DFT results

Boltzmann equation in PET-MAD, on a structure that the potential relaxed and DFT didn't run on Ag₂Be₉S₁₀ [#115], temperature: 300 finished: coherence fraction κC/κL at 300 K (MLIP, BTE) = 7.19 %, 4ph share of the total scattering rate of heat-carrying phonons at 300 K (phonon BTE with an ML potential) = 9.4 %, cutoff MFP giving half of the total lattice thermal conductivity at 300 K by the BTE with a machine-learned force field = 11.7 nm, lattice thermal conductivity along the a axis at 300 K from the Boltzmann transport equation with a machine learning interatomic potential = 10.31 W/m·K, MLIP-based phonon thermal conductivity in the b direction at 300 K from Boltzmann transport theory = 10.31 W/m·K, MLIP-based BTE lattice thermal conductivity along c at 300 K = 1.66 W/m·K
Boltzmann equation in PET-OMat, on a structure that the potential relaxed and DFT didn't run on nickel orthosilicate [#227], temperature: 300 finished: coherence fraction κC/κL at 300 K (MLIP, BTE) = 1.77 %, 4ph share of the total scattering rate of heat-carrying phonons at 300 K (phonon BTE with an ML potential) = 3.2 %, cutoff MFP giving half of the total lattice thermal conductivity at 300 K by the BTE with a machine-learned force field = 96.7 nm, lattice thermal conductivity along the a axis at 300 K from the Boltzmann transport equation with a machine learning interatomic potential = 25.10 W/m·K, MLIP-based phonon thermal conductivity in the b direction at 300 K from Boltzmann transport theory = 25.10 W/m·K, MLIP-based BTE lattice thermal conductivity along c at 300 K = 25.10 W/m·K
Boltzmann equation in PET-MAD, on a structure that the potential relaxed and DFT didn't run on BeAlON [#160], temperature: 300, grain: 20 finished: coherence fraction κC/κL at 300 K (MLIP, BTE) = 4.49 %, 4ph share of the total scattering rate of heat-carrying phonons at 300 K (phonon BTE with an ML potential) = 16.0 %, cutoff MFP giving half of the total lattice thermal conductivity at 300 K by the BTE with a machine-learned force field = 17.4 nm, lattice thermal conductivity along the a axis at 300 K from the Boltzmann transport equation with a machine learning interatomic potential = 10.09 W/m·K, MLIP-based phonon thermal conductivity in the b direction at 300 K from Boltzmann transport theory = 10.09 W/m·K, MLIP-based BTE lattice thermal conductivity along c at 300 K = 16.72 W/m·K
Boltzmann equation in PET-MAD, on a structure that the potential relaxed and DFT didn't run on BaCa₂WO₆ [#146], temperature: 300 finished: coherence fraction κC/κL at 300 K (MLIP, BTE) = 12.17 %, 4ph share of the total scattering rate of heat-carrying phonons at 300 K (phonon BTE with an ML potential) = 6.2 %, cutoff MFP giving half of the total lattice thermal conductivity at 300 K by the BTE with a machine-learned force field = 27.8 nm, lattice thermal conductivity along the a axis at 300 K from the Boltzmann transport equation with a machine learning interatomic potential = 3.10 W/m·K, MLIP-based phonon thermal conductivity in the b direction at 300 K from Boltzmann transport theory = 3.10 W/m·K, MLIP-based BTE lattice thermal conductivity along c at 300 K = 2.56 W/m·K
Boltzmann equation in PET-MAD, on a structure that the potential relaxed and DFT didn't run on TlCuCd₂As₂Se₆ [#121], temperature: 300 finished: coherence fraction κC/κL at 300 K (MLIP, BTE) = 44.21 %, 4ph share of the total scattering rate of heat-carrying phonons at 300 K (phonon BTE with an ML potential) = 19.1 %, cutoff MFP giving half of the total lattice thermal conductivity at 300 K by the BTE with a machine-learned force field = 3.4 nm, lattice thermal conductivity along the a axis at 300 K from the Boltzmann transport equation with a machine learning interatomic potential = 0.32 W/m·K, MLIP-based phonon thermal conductivity in the b direction at 300 K from Boltzmann transport theory = 0.32 W/m·K, MLIP-based BTE lattice thermal conductivity along c at 300 K = 0.32 W/m·K
Boltzmann equation in PET-MAD, on a structure that the potential relaxed and DFT didn't run on HgZnSn₂P₄ [#121], temperature: 300 finished: coherence fraction κC/κL at 300 K (MLIP, BTE) = 0.64 %, 4ph share of the total scattering rate of heat-carrying phonons at 300 K (phonon BTE with an ML potential) = 17.9 %, cutoff MFP giving half of the total lattice thermal conductivity at 300 K by the BTE with a machine-learned force field = 83.8 nm, lattice thermal conductivity along the a axis at 300 K from the Boltzmann transport equation with a machine learning interatomic potential = 10.63 W/m·K, MLIP-based phonon thermal conductivity in the b direction at 300 K from Boltzmann transport theory = 10.63 W/m·K, MLIP-based BTE lattice thermal conductivity along c at 300 K = 7.65 W/m·K
Boltzmann equation in PET-MAD, on a structure that the potential relaxed and DFT didn't run on skutterudite Co₂Sn₃Se₃, temperature: 300 finished: coherence fraction κC/κL at 300 K (MLIP, BTE) = 2.96 %, 4ph share of the total scattering rate of heat-carrying phonons at 300 K (phonon BTE with an ML potential) = 2.3 %, cutoff MFP giving half of the total lattice thermal conductivity at 300 K by the BTE with a machine-learned force field = 135.4 nm, lattice thermal conductivity along the a axis at 300 K from the Boltzmann transport equation with a machine learning interatomic potential = 6.40 W/m·K, MLIP-based phonon thermal conductivity in the b direction at 300 K from Boltzmann transport theory = 6.40 W/m·K, MLIP-based BTE lattice thermal conductivity along c at 300 K = 7.20 W/m·K
Boltzmann equation in PET-OMat, on a structure that the potential relaxed and DFT didn't run on CuPdO₂ [#131], temperature: 300 finished: coherence fraction κC/κL at 300 K (MLIP, BTE) = 2.00 %, 4ph share of the total scattering rate of heat-carrying phonons at 300 K (phonon BTE with an ML potential) = 10.0 %, cutoff MFP giving half of the total lattice thermal conductivity at 300 K by the BTE with a machine-learned force field = 106.6 nm, lattice thermal conductivity along the a axis at 300 K from the Boltzmann transport equation with a machine learning interatomic potential = 28.87 W/m·K, MLIP-based phonon thermal conductivity in the b direction at 300 K from Boltzmann transport theory = 28.87 W/m·K, MLIP-based BTE lattice thermal conductivity along c at 300 K = 34.73 W/m·K
Boltzmann equation in PET-OMat, on a structure that the potential relaxed and DFT didn't run on LiAg₃Mn₂O₆ [#12], temperature: 300, grain: 50 finished: coherence fraction κC/κL at 300 K (MLIP, BTE) = 1.75 %, 4ph share of the total scattering rate of heat-carrying phonons at 300 K (phonon BTE with an ML potential) = 12.7 %, cutoff MFP giving half of the total lattice thermal conductivity at 300 K by the BTE with a machine-learned force field = 49.1 nm, lattice thermal conductivity along the a axis at 300 K from the Boltzmann transport equation with a machine learning interatomic potential = 12.84 W/m·K, MLIP-based phonon thermal conductivity in the b direction at 300 K from Boltzmann transport theory = 13.64 W/m·K, MLIP-based BTE lattice thermal conductivity along c at 300 K = 20.84 W/m·K
Boltzmann equation in PET-MAD, on a structure that the potential relaxed and DFT didn't run on Cs₂ZnSnSe₂S₂ [#15], temperature: 300 finished: coherence fraction κC/κL at 300 K (MLIP, BTE) = 24.27 %, 4ph share of the total scattering rate of heat-carrying phonons at 300 K (phonon BTE with an ML potential) = 10.3 %, cutoff MFP giving half of the total lattice thermal conductivity at 300 K by the BTE with a machine-learned force field = 28.1 nm, lattice thermal conductivity along the a axis at 300 K from the Boltzmann transport equation with a machine learning interatomic potential = 0.65 W/m·K, MLIP-based phonon thermal conductivity in the b direction at 300 K from Boltzmann transport theory = 0.64 W/m·K, MLIP-based BTE lattice thermal conductivity along c at 300 K = 0.39 W/m·K
Boltzmann equation in PET-MAD, on a structure that the potential relaxed and DFT didn't run on strontium germanate [#221], temperature: 300 finished: coherence fraction κC/κL at 300 K (MLIP, BTE) = 4.83 %, 4ph share of the total scattering rate of heat-carrying phonons at 300 K (phonon BTE with an ML potential) = 10.0 %, cutoff MFP giving half of the total lattice thermal conductivity at 300 K by the BTE with a machine-learned force field = 13.5 nm, lattice thermal conductivity along the a axis at 300 K from the Boltzmann transport equation with a machine learning interatomic potential = 11.30 W/m·K, MLIP-based phonon thermal conductivity in the b direction at 300 K from Boltzmann transport theory = 11.30 W/m·K, MLIP-based BTE lattice thermal conductivity along c at 300 K = 11.30 W/m·K
Boltzmann equation in PET-MAD, on a structure that the potential relaxed and DFT didn't run on LaY₂Sc₃O₉ [#185], temperature: 300 finished: coherence fraction κC/κL at 300 K (MLIP, BTE) = 8.12 %, 4ph share of the total scattering rate of heat-carrying phonons at 300 K (phonon BTE with an ML potential) = 4.3 %, cutoff MFP giving half of the total lattice thermal conductivity at 300 K by the BTE with a machine-learned force field = 67.8 nm, lattice thermal conductivity along the a axis at 300 K from the Boltzmann transport equation with a machine learning interatomic potential = 7.34 W/m·K, MLIP-based phonon thermal conductivity in the b direction at 300 K from Boltzmann transport theory = 7.34 W/m·K, MLIP-based BTE lattice thermal conductivity along c at 300 K = 8.28 W/m·K